Computed values

[ωB97M-V/SMD//B3LYP-D4] Si–H bond cleavage in the silicon cluster model Si(SiH3)2F-H by NH2O⁻ in aqueous solution, 3 added explicit waters, c(etchant) = 1 mol/L, along the associative path (remark: this method missed its lab check; no saddle was found, so a constrained structure stands in for it): Gibbs energy of the first transition state relative to the separated reactants (Si-O forms and H transfer, 25 °C) = 25.0 kJ/mol